First-principles data

Within optB88-vdW//rev-vdW-DF2, the reaction Ni(CH2CHCH2)(Cp)* → Ni(CH2CHCH)(Cp)* + H* on Al/Ni-terminated NiAl(110) precovered with 4.3 C2H5 per nm² (0.94 nm² cell) (remark: the same calculation in rev-vdW-DF2 missed its lab check on clean surfaces' barriers; the layer rearranges into a higher form than its reference, and a lower one may exist) is found to have a transition-state energy relative to the adsorbed reactant of 1.48 eV, a TS energy vs. gas-phase reactant of 1.03 eV and a ΔE_TS relative to the clean surface (gas-phase reference for both) of 0.67 eV.